DFT results

r2SCAN+rVV10 gives triclinic BaAg2SnTeS3 [#1] a main component V_zz of the EFG tensor at Ba of 2.59 ×10²¹ V/m², an EFG asymmetry parameter η at the Ba site of 0.69, a modulus of the barium nuclear quadrupole coupling e²Qq/h of 14.8 MHz, a Ba NQR frequency ν_NQR (highest line) of 7.97 MHz, a main component V_zz of the EFG tensor at Sn of 2.34 ×10²¹ V/m² and an EFG asymmetry parameter η at the Sn site of 0.67.

r²SCAN predicts that orthorhombic SrPdO2 [#63] has a modulus of the oxygen nuclear quadrupole coupling e²Qq/h of 6.81 MHz and an O NQR frequency ν_NQR (highest line) of 2.04 MHz.

r²SCAN gives orthorhombic Ni6RhPt5 [#71] a maximum ρλ over the transport axes of 7.25 ×10⁻¹⁶ Ω m² and a spin polarization P of the electric current of 22 %.

r²SCAN gives Y2Rh5InGa2 [P4/mbm] a hyperbolic window width of 0.00 eV and a mean imaginary part of the interband dielectric function from 800 to 2500 nm of 29.

HSE06 gives rhombohedral Na2SrAg2Sb2 [#166] a calculated lowest direct bandgap of 0.67 eV, a calculated E_gap with SO coupling of 0.21 eV and a calculated direct gap E_g,dir with spin-orbit coupling included of 0.50 eV.

r²SCAN predicts that tetragonal Nb5VW4 [#123] has a ΔH_f of -0.01 eV/atom.

r²SCAN predicts that tetragonal HfVSb [#139] has a number of electrons in occupied 5d states per Hf atom of 3.3, an occupied Hf 5d band centre relative to E_F of -2.50 eV, a number of electrons in occupied 3d states per V atom of 4.0, an occupied V 3d band centre relative to E_F of -1.64 eV, a number of electrons in occupied 5s states per Sb atom of 1.4 and an occupied Sb 5s band centre relative to E_F of -10.89 eV.

r²SCAN predicts that hexagonal MgNi4B [#191] has a CIELAB lightness of 82, a color coordinate a* of -1, a CIELAB b* of 5 and a chroma (C*_ab) of 5.

HSE06 predicts that tetragonal Ni4(PO4)3 [#122] has a calculated bandgap of 0.00 eV.

r²SCAN predicts that monoclinic Fe3PtAs4 [#6] has a mean net atomic charge of Fe from Bader analysis of 0.59 e, a mean net atomic charge of Pt from Bader analysis of -0.40 e and a mean net atomic charge of As from Bader analysis of -0.34 e.

r2SCAN+rVV10 gives monoclinic MgSn3Br2Cl6 [#12] a normalized first moment of the occupied Cl 3p projected density of states about the VBM of -2.99 eV.

r²SCAN gives orthorhombic VCrB4 [#71] a mean net atomic charge of V from Bader analysis of 1.33 e, a mean net atomic charge of Cr from Bader analysis of 1.12 e and a mean net atomic charge of B from Bader analysis of -0.61 e.

r²SCAN gives YNi2AsN [Cmcm] a partial DOS of Y 4d states at E_F per eV and Y atom of 0.18, a partial DOS of Ni 3d states at E_F per eV and Ni atom of 0.86, a partial DOS of As 4s states at E_F per eV and As atom of 0.045, a partial DOS of As 4p states at E_F per eV and As atom of 0.51 and a partial DOS of N 2p states at E_F per eV and N atom of 0.32.

r²SCAN predicts that Ca2NiCuGa [Imm2] has an unscreened plasma frequency of 4.37 eV, an rms band velocity at the Fermi level of 5.05 ×10⁵ m/s, a resistivity–mean free path product (ρλ) of 14.5 ×10⁻¹⁶ Ω m², a lowest free-carrier plasma energy of 2.38 eV, a Drude plasma energy (maximum over directions) of 6.56 eV and a ρλ product along the best axis of 7.18 ×10⁻¹⁶ Ω m².

r²SCAN predicts that LaRhZn3 [P21/m] has an unscreened Drude plasma frequency ħω_p of 3.86 eV, a smallest principal value of unscreened ħω_p of 3.08 eV, a lowest plasmon excitation energy of 13.21 eV, a plasmonic figure of merit −ε′/ε″ at 633 nm of 0.05, a solar absorptivity of the opaque material of 41 % and a T_vis of a 10 nm film of 22 %.

r²SCAN predicts that Li3Cr2TiS6 [C2/m] has an energy above the ground-state hull of 23 meV/atom, a cohesion energy of 4.23 eV/atom and a calculated density of 3.16 g/cm^3.

r2SCAN+rVV10 predicts that monoclinic Ba5GaAt5 [#12] has a number of electrons in occupied 5p states per Ba atom of 5.9, an occupied Ba 5p band centre relative to E_F of -14.85 eV, a number of electrons in occupied 4s states per Ga atom of 1.6, an occupied Ga 4s band centre relative to E_F of -4.99 eV, a number of electrons in occupied 4p states per Ga atom of 4.0 and an occupied Ga 4p band centre relative to E_F of -0.38 eV.

r²SCAN predicts that orthorhombic Eu2TiSbO7 [#46] has a main component V_zz of the EFG tensor at Ti of -2.35 ×10²¹ V/m², an EFG asymmetry parameter η at the Ti site of 0.46, a modulus of the titanium nuclear quadrupole coupling e²Qq/h of 14.0 MHz, a Ti NQR frequency ν_NQR (highest line) of 2.94 MHz, a main component V_zz of the EFG tensor at Sb of 7.27 ×10²¹ V/m² and an EFG asymmetry parameter η at the Sb site of 0.20.

r²SCAN gives K3DyY2O6 [C2/m] a ΔH_f of -3.02 eV/atom.

r²SCAN gives tetragonal Ti2W2Rh [#139] a Fermi-level density of states of 0.37 per eV per atom.

r²SCAN predicts that orthorhombic TiV2Cr2 [#63] has a shortest V–Cr bond length of 2.51 angstrom and a shortest Ti–Cr bond length of 2.63 angstrom.

r2SCAN shifted to the HSE06 gap predicts that Mg3Ga2Cr12Se24 [I-4m2] has a calculated blueshift of the absorption onset from the bandgap of 0.32 eV, a photon energy hν at the 10 per micron onset of direct absorption of 2.02 eV, a direct contribution to the absorption coefficient at 589 nm of 12 per μm and a limiting efficiency of a 0.5-micrometre-thick solar cell based on the direct absorption spectrum of 23.7 %.

r2SCAN+rVV10 gives monoclinic Tl2YP2S7 [#15] a mean Bader basin volume V_Bader of Tl of 31.8 Å³, a mean Bader basin volume V_Bader of Y of 14.7 Å³, a mean Bader basin volume V_Bader of P of 10.0 Å³ and a mean Bader basin volume V_Bader of S of 28.4 Å³.

r2SCAN with spin–orbit coupling predicts that trigonal CsTlCaBr6 [#149] has a VB spin splitting of 14 meV, a spin-splitting parameter α of the valence band of 0.06 eV Å and a conduction-band spin splitting of 0.00 meV.